Calculated properties

triclinic C7H6ClNO2 in P-1, triclinic, at a pressure of 1.5 GPa / r2SCAN meta-GGA (remark: doubtful) / mh* (harmonic average over directions) 3.409 m_0
cubic SnAuSb in F-43m, cubic / DFT (PBEsol) / B0 79 GPa
tetragonal V3B2 in P4/mbm, tetragonal, (001) biaxial strain, ε = +0.8% / SCAN / optical reflectance for 589 nm light 53.88 % / RI at 589 nm 3.622 / extinction coefficient κ (λ = 589 nm) 3.170 / RI at 193 nm 1.806 / extinction coefficient κ (λ = 193 nm) 2.590
tetragonal InAlAu10Mn2 in I4/mmm, tetragonal, moments aligned ferromagnetically / BEEF-vdW (remark: doubtful: it relaxed to a cell whose proportions differ from the given one's by over 8%) / net magnetization 0.65 μ_B/atom
trigonal CrTa2Ge3C6 in P3m1, trigonal / PBEsol+DMFT / highest long-lived on-site d-electron moment in the paramagnetic (PM) phase 1.966 μB / largest instantaneous d-shell magnetic moment 2.557 μB
Ta2MoO8 in Cmm2, at 5 GPa / optB88-vdW / mh* (harmonic average over directions) 2.249 m_0
rhombohedral Sn7SSe5Te in R3m, rhombohedral / PET-OMAD-S (machine-learned potential) / ΔEf -0.42 eV/atom
orthorhombic Au3AgNb6 in Amm2, orthorhombic / r2SCAN meta-GGA / density of electronic states g(E) within roughly 0.2 eV on either side of the Fermi level 0.657 states/eV per atom / Hill-averaged shear modulus GH 62.07 GPa / Hill-averaged Young's modulus 166.8 GPa / VRH Poisson's ratio 0.344 / vL (polycrystal) 4.704 km/s / polycrystalline shear wave velocity 2.293 km/s